First-principles data

Ca5Au5Zn2 (C2/m)
functional: r2SCAN
atomic volume: 23.7 Å^3/atom

Tl5Hg2I4Br5 (I4/mcm)
functional: r2SCAN+rVV10
electron effective mass mn* (density of states): 2.7 m₀
effective density of states in the conduction band at 300 K: 1.1e+20 cm⁻³
splitting between the lowest and second-lowest conduction bands: 0.00 eV
effective mass of a hole (m*h): 1.8 m₀
mh* (DOS): 1.6 m₀
valence-band effective DOS at 300 K: 5.2e+19 cm⁻³